{"compound": "Hf2ZrSnO8", "space_group": "Pmm2", "method": "DFT-r2SCAN", "remark": "doubtful", "hole effective mass (harmonic mean over directions) [m_e]": 1.790}
{"compound": "InLi3H8N4", "space_group": "I-4", "method": "revTPSS", "hole effective mass (harmonic mean over directions) [m_e]": 2.462}
{"compound": "orthorhombic ordered Sn0.2Si0.8C", "space_group": "Imm2", "system": "-1% (001) biaxial strain", "method": "DFT (LDA)", "hole effective mass (harmonic mean over directions) [m_e]": 0.582}
{"compound": "monoclinic ordered ScGa0.5Al0.5O3", "space_group": "Cm", "method": "vdW-DF-cx", "remark": "doubtful", "hole effective mass (harmonic mean over directions) [m_e]": 4.891}
{"compound": "TiO2-II", "space_group": "Pbcn", "system": "+1% (100) biaxial strain", "method": "GFN1-xTB (tight binding)", "hole effective mass (harmonic mean over directions) [m_e]": 1.282, "ΔE vs. the undeformed cell [meV atom⁻¹]": 1.713, "⟨σ∥⟩ (tension positive) [GPa]": 2.999, "lab value": "unstrained TiO2 (anatase, I41/amd): hole mass = 0.8 m_e"}
{"compound": "monoclinic Ba4InNbO8", "space_group": "C2/m", "system": "+1% (100) biaxial strain", "method": "DFT-r2SCAN", "remark": "doubtful", "hole effective mass (harmonic mean over directions) [m_e]": 1.795}
{"compound": "γ-GaSe", "space_group": "R3m", "system": "-1% biaxial strain in the (0001) plane", "method": "DFT-r2SCAN", "hole effective mass (harmonic mean over directions) [m_e]": 0.336, "lab value": "GaSe (phase not stated): hole mass = 0.5 m_e (density-of-states, approximate value, p-type, Hall constant)"}
{"compound": "orthorhombic ordered Rb0.5Na0.5LiO", "space_group": "Pmn21", "system": "+2.4% [001] uniaxial strain", "method": "DFT-PBEsol", "hole effective mass (harmonic mean over directions) [m_e]": 1.828, "ΔE vs. the undeformed cell [meV atom⁻¹]": 0.437, "uniaxial stress (tension positive) [GPa]": 0.595}